Calculated properties

We ran r2SCAN+rVV10 on Pb4Se5Sr (space group I4/m) and found that its shear modulus is 29 GPa and its Young's modulus is 73 GPa.
We ran r2SCAN on Ca2O4Sn (space group P-62m) and found that its shear modulus is 72 GPa and its Young's modulus is 182 GPa.
We ran r2SCAN on FeO12W6 (space group R3) and found that its shear modulus is 54 GPa and its Young's modulus is 142 GPa.
We ran r2SCAN on AlBO3 (space group C2/c) and found that its shear modulus is 152 GPa and its Young's modulus is 375 GPa.
When beta-MnNi is calculated with r2SCAN, the shear modulus is 70 GPa and the Young's modulus is 181 GPa.
We ran r2SCAN on Br2OSr2 (space group Ibam) and found that its shear modulus is 12 GPa and its Young's modulus is 32 GPa.
When Br2Ca2O4SiSn (space group P-1) is calculated with r2SCAN+rVV10, the shear modulus is 14 GPa and the Young's modulus is 38 GPa.
We ran r2SCAN on Hf3NbB2BiS (space group P3m1) and found that its shear modulus is 81 GPa and its Young's modulus is 202 GPa.
We ran PBEsol on Nb2Re3Ta2 (space group I4/mmm) and found that its shear modulus is 136 GPa and its Young's modulus is 352 GPa.
When Sc2ZnC (space group P4/nmm) is calculated with r2SCAN, the shear modulus is 59 GPa and the Young's modulus is 149 GPa.
When LuNaO2 (space group R-3m) is calculated with r2SCAN, the shear modulus is 66.3 GPa and the Young's modulus is 162 GPa.
When BiSn2Sr (space group P4/mmm) is calculated with r2SCAN, the shear modulus is 17 GPa and the Young's modulus is 44 GPa.